Simulation summary

formula & space group & case & method & result \\
\hline
In$_2$Ag$_2$Se$_3$S & Pc & - & HSE06 & cell volume per atom 27.4 Å3/atom \\
Ba2CaF6 & Immm & (010) surface, 11.9 Å film & r²SCAN-L & E$_{vac}$ − E$_{CBM}$ 2.80 eV \\